First-principles data

Task: estimate the PBEsol result for YScPd (space group Pnma).
Answer: QTAIM atomic charge q(Pd) -2.49 e